HfSSe (space group P3m1, trigonal), +1.5% strain applied along the [1-100] axis by rev-vdW-DF2 => energy relative to the unstrained cell 2.087 meV/atom, uniaxial stress, positive in tension 1.917 GPa
cubic gallium antimonide, (001)-plane biaxial strain: +3% by MACE-MPA-0 (machine-learned potential) => energy relative to the unstrained cell 10.32 meV/atom, mean in-plane stress, positive in tension 1.824 GPa
ordered GaAs0.8Sb0.2 (space group Cm, monoclinic), +4.5% strain applied along the [010] axis by GFN1-xTB (tight binding) => energy relative to the unstrained cell 10.18 meV/atom, uniaxial stress, positive in tension 2.806 GPa
ordered W0.5Mo0.5Al5 (space group P312, trigonal), +1.12% shear deformation between [11-20] and [1-100] by EAM (force field) => energy relative to the unstrained cell 0.148 meV/atom, shear stress 0.265 GPa
Al5InN6 (space group P31m), +3% biaxial strain in the (0001) plane by DFT-PBE => energy relative to the unstrained cell 23.85 meV/atom, mean in-plane stress, positive in tension 10.61 GPa
TlCu2Se2 (space group I4/mmm, tetragonal), (100)-plane biaxial strain: -2.4% by PET-MAD-S 1.6 (machine-learned potential) => energy relative to the unstrained cell 5.363 meV/atom, mean in-plane stress, positive in tension -1.730 GPa
Ni4GeSi3 (space group R3), +1.5% biaxial strain in the (10-10) plane by PET-OMat-S (machine-learned potential) => energy relative to the unstrained cell 3.390 meV/atom, mean in-plane stress, positive in tension 2.988 GPa
NbTa2Si6 (space group C222, orthorhombic), (001) in-plane biaxial strain of +2.4%, no out-of-plane cell relaxation by PET-OMAD-S (machine-learned potential) => energy relative to the unstrained cell 18.97 meV/atom, mean in-plane stress, positive in tension 8.355 GPa
ordered Ga0.5Al0.5As (space group P-4m2, tetragonal), (001) in-plane biaxial strain of -4.5%, no out-of-plane cell relaxation by PET-OMAD-S (machine-learned potential) => energy relative to the unstrained cell 47.31 meV/atom, mean in-plane stress, positive in tension -8.177 GPa
ZB gallium arsenide, +3% strain applied along the [110] axis by SevenNet-0 (machine-learned potential) => energy relative to the unstrained cell 4.633 meV/atom, uniaxial stress, positive in tension 2.075 GPa
fcc palladium, (110)-plane biaxial strain: -2% by PET-OMAD-S (machine-learned potential) => energy relative to the unstrained cell 8.476 meV/atom, mean in-plane stress, positive in tension -4.642 GPa
Sr2PtO2S2 (space group Imm2), +0.5% uniaxial strain along [001] by MACE-MPA-0 (machine-learned potential) => energy relative to the unstrained cell 0.141 meV/atom, uniaxial stress, positive in tension 0.474 GPa
ZnHg6SeTe6 (space group R3m, rhombohedral), (0001)-plane biaxial strain: +1% by Stillinger-Weber (force field) => energy relative to the unstrained cell 1.510 meV/atom, mean in-plane stress, positive in tension 0.744 GPa
Cd5ZnSSe5 (space group Cm), +2.4% uniaxial strain along [010] by PET-OMat-S (machine-learned potential) => energy relative to the unstrained cell 2.288 meV/atom, uniaxial stress, positive in tension 1.095 GPa
TiVO4 (space group Pc), +1.5% biaxial strain in the (010) plane by PET-OMat-S (machine-learned potential) => energy relative to the unstrained cell 4.131 meV/atom, mean in-plane stress, positive in tension 4.126 GPa
Ta3Al3N8 (space group Pm, monoclinic), (001)-plane biaxial strain: +1.5% by MACE-MPA-0 (machine-learned potential) => energy relative to the unstrained cell 3.192 meV/atom, mean in-plane stress, positive in tension 2.394 GPa
GeSi3 (space group Cmcm), +1.5% uniaxial strain along [001] by DFT-PBEsol => energy relative to the unstrained cell 2.131 meV/atom, uniaxial stress, positive in tension 2.191 GPa
Sn2Ba3 (space group P43212, tetragonal), -0.5% strain applied along the [001] axis by MACE-MPA-0 (machine-learned potential) => energy relative to the unstrained cell 0.123 meV/atom, uniaxial stress, positive in tension -0.199 GPa
ordered Ge0.875Si0.125 (space group C2/m, monoclinic), (001) in-plane biaxial strain of +1%, no out-of-plane cell relaxation by DFT (LDA) => energy relative to the unstrained cell 2.566 meV/atom, mean in-plane stress, positive in tension 1.869 GPa
B1 lutetium monosulfide, (110)-plane biaxial strain: -3% by PET-OMat-S (machine-learned potential) => energy relative to the unstrained cell 17.88 meV/atom, mean in-plane stress, positive in tension -5.463 GPa
wurtzite ZnTe (space group P63mc), +1% biaxial strain in the (0001) plane by Stillinger-Weber (force field) => energy relative to the unstrained cell 1.535 meV/atom, mean in-plane stress, positive in tension 0.877 GPa
InGaS2 (space group P-6m2), +1.5% uniaxial strain along [0001] by PBE+D3 => energy relative to the unstrained cell 0.664 meV/atom, uniaxial stress, positive in tension 0.540 GPa
ordered GeSe0.75Te0.25 (space group Pm, monoclinic), (001) in-plane biaxial strain of -3%, no out-of-plane cell relaxation by rev-vdW-DF2 => energy relative to the unstrained cell 15.41 meV/atom, mean in-plane stress, positive in tension -3.509 GPa
WSe2 (tungsten diselenide), ultrathin sheet, biaxially strained in plane by +1% by DFT-PBE => energy relative to the unstrained cell 2.328 meV/atom, mean in-plane stress, positive in tension 1.371 N/m
ScGa2AlO6 (space group R3), +2.4% uniaxial strain along [0001], other dimensions held by PET-OMAD-S (machine-learned potential) => energy relative to the unstrained cell 5.449 meV/atom, uniaxial stress, positive in tension 7.207 GPa
SnMoS4 (space group P-6m2), +2% biaxial strain in the (0001) plane, other dimensions held by DFT (LDA) => energy relative to the unstrained cell 10.98 meV/atom, mean in-plane stress, positive in tension 4.690 GPa
LaAlO3 (lanthanum aluminate) (space group I4/mcm, tetragonal), +3% [001] uniaxial strain, lateral dimensions fixed by DFT-PBE => energy relative to the unstrained cell 8.786 meV/atom, uniaxial stress, positive in tension 8.481 GPa
Sc3AlN4 (space group Pmmm), +0.75% biaxial strain in the (100) plane by MACE-MPA-0 (machine-learned potential) => energy relative to the unstrained cell 1.831 meV/atom, mean in-plane stress, positive in tension 3.574 GPa
Al4NiCo3 (space group R3, rhombohedral), -1.5% [11-20] uniaxial strain, lateral dimensions fixed by MEAM (force field) => energy relative to the unstrained cell 0.972 meV/atom, uniaxial stress, positive in tension -2.040 GPa
AgW3 (space group P2/m, monoclinic), -1% strain applied along the [010] axis by EAM (force field) => energy relative to the unstrained cell 1.613 meV/atom, uniaxial stress, positive in tension -3.059 GPa
HfTiCN (space group P4/mmm, tetragonal), (100)-plane biaxial strain: -0.8% by SevenNet-l3i5 (machine-learned potential) => energy relative to the unstrained cell 2.592 meV/atom, mean in-plane stress, positive in tension -4.680 GPa
CsAgF3 (space group I4/mcm), +2.4% biaxial strain in the (001) plane, other dimensions held by CHGNet 0.3.0 (machine-learned potential) => energy relative to the unstrained cell 1.287 meV/atom, mean in-plane stress, positive in tension 0.516 GPa